At the PBEsol level, SnPdSb₂ (space group #65) shows a heat of formation of -0.2 eV/atom. According to LDA, ordered Cd₀.₇₅Zn₀.₂₅Se₀.₅Te₀.₅ (space group #160) has a heat of formation of -0.4 eV/atom. According to PET-OMAD-S (machine-learned potential), AlCu₂Ag (space group #187) has a heat of formation of 0.0 eV/atom. At the LDA level, Sn₃Ni₂ (space group #164) (remark: doubtful: it includes the strain energy of another functional's geometry) shows a heat of formation of -0.1 eV/atom. At the MACE-MPA-0 (machine-learned potential) level, tritin tetraoxide (space group #14) (remark: doubtful: it includes the strain energy of another functional's geometry) shows a heat of formation of -1.6 eV/atom. According to r2SCAN, Al₂GaB₂N₅ (space group #44) has a heat of formation of -1.0 eV/atom. According to rVV10, Au₂NiF₈ (space group #12) has a heat of formation of -1.3 eV/atom. At the AM05 level, NbSnGe₂ (space group #26) shows a heat of formation of -0.1 eV/atom. At the r2SCAN level, LiSi₂P₃ (space group #44) shows a heat of formation of -0.4 eV/atom. According to r2SCAN+SOC, PdNbTa (space group #129) has a heat of formation of -0.3 eV/atom. According to PBEsol+D3(BJ), Cs2RbKF4 (space group P2/m) has a heat of formation of -2.8 eV/atom. According to PBEsol, ScIrCo4 (space group F-43m) has a heat of formation of -0.2 eV/atom. At the r2SCAN level, PdCo₃Fe₂ (space group #99) shows a heat of formation of -0.1 eV/atom. According to SOGGA, ZrSc₂Zn (space group #123) has a heat of formation of -0.2 eV/atom. At the r2SCAN level, Pb2Sn3HgTe6 (space group Cm) shows a heat of formation of -0.3 eV/atom. At the PBEsol level, ordered Hf₀.₅Zr₀.₅SnAs (space group #99) shows a heat of formation of -0.6 eV/atom. In the lab, SrO (Fm-3m) shows a formation enthalpy of -592 kJ/mol (298 K). At the RPA@r2SCAN level, strontia (space group #221) shows a heat of formation of -2.6 eV/atom. According to LAK, Cu3Au-type TiPt₃ has a heat of formation of -0.9 eV/atom. According to HSE06+D3(BJ), AlBi₃Se₆ (space group #160) has a heat of formation of -0.5 eV/atom. According to r2SCAN, ZnInGaSeS2Te (space group P1) has a heat of formation of -0.7 eV/atom. According to PBEsol, Sn₃HfS₈ (space group #166) has a heat of formation of -0.7 eV/atom. According to MACE-MPA-0 (machine-learned potential), YAlO2S (space group P4mm) has a heat of formation of -2.9 eV/atom. At the r2SCAN+D3(BJ)-ATM level, Zr₂Ta (space group #191) shows a heat of formation of 0.1 eV/atom. According to r2SCAN, V₄SiTe₈ (space group #216) (remark: doubtful) has a heat of formation of -0.4 eV/atom. According to SevenNet-l3i5 (machine-learned potential), GaSrP (space group #129) has a heat of formation of -0.7 eV/atom. According to r2SCAN+SOC, InRh₂Y₃ (space group #123) has a heat of formation of -0.8 eV/atom. According to r2SCAN, InScSe₂ (space group #160) has a heat of formation of -1.4 eV/atom. According to r2SCAN, ordered Sn₀.₅Ge₀.₅S₀.₅Te₀.₅ (space group #31) (remark: doubtful: it includes the strain energy of another functional's geometry) has a heat of formation of -0.2 eV/atom. At the AM05 level, Cs2AgTlF6 (space group Fm-3m) (remark: doubtful: it includes the strain energy of another functional's geometry) shows a heat of formation of -2.0 eV/atom. At the PET-OMat-S (machine-learned potential) level, BeCd2HgTe4 (space group I-42m) shows a heat of formation of -0.3 eV/atom. According to OFR2, Au₅W (space group #65) has a heat of formation of 0.4 eV/atom. At the TM level, Y2SiTe (space group P4/mmm) shows a heat of formation of -1.1 eV/atom.